DFT results

pristine Ir(111), band of the C-H stretch of CH3 bonded to N (the higher in wavenumber of 2 such; 4 modes per cell) at the reacting site after the step Hf(NMe2)4 → Hf(NMe2)3* + NMe2*, A_cell = 1.0 nm²
functional: r2SCAN+rVV10
remark: not checked against measurements; the product may have lower forms
I_IR per cell (E ⊥ surface): 67 km/mol

AlF3* dissociation to AlF2* + F* at the (100) surface of rhodium
functional: r2SCAN+rVV10//rev-vdW-DF2
remark: the same calculation in rev-vdW-DF2 missed its lab check
reaction barrier measured from the adsorbed reactant: 0.87 eV
TS energy vs. gas-phase reactant: -0.85 eV

the aqueous cleavage of the Y-O bond of Y(OH)2(H2O)-OSi(OH)3 (a cluster model of a silicate of Y) by H3PO4, 3 further explicit waters, etchant at 1 mol/L, an alternative to the lowest path found, a path on which the metal first binds the new group
functional: ωB97M-V/SMD//B3LYP-D4
remark: this method missed its lab check; the metal has fewer neighbors than in many solids, so may react far more easily than its film; the metal may hold too few waters; ωB97M-V's barriers on metals are below measured ones; forms with a further bridge, which can be much lower, were left out
Gibbs energy of activation at 25 °C taken as the largest increase from the reactants or any preceding minimum: 46.4 kJ/mol

unpassivated (110) face of rutile-structured GeO2, ordered monolayer of the phosphonic acid C8H19O3P (R-PO(OH)2 → RPO3H* + H*, R = octyl, H* on a surface anion)
functional: r2SCAN+rVV10 on rev-vdW-DF2 geometries
remark: not checked against measurements; sensitive to the slab's thickness; a small difference, which magnifies errors; at one density or more, a proton has passed between the heads, so the equation gives their average form
ΔE_rxn per additional molecule for a coverage change from 2.80 to 3.74 nm⁻² (exothermic if negative): -2.0 eV